{"formula": "GaAs", "xc": "DFT-LDA", "calculated widest gap near the Fermi level [eV]": 0.429, "calculated gap between filled and empty levels [eV]": 0.429, "expt.": "band gap = 1.43 eV (bulk)"}
{"formula": "chalcopyrite BeSiN2", "xc": "HSE", "calculated widest gap near the Fermi level [eV]": 4.865, "calculated gap between filled and empty levels [eV]": 4.865}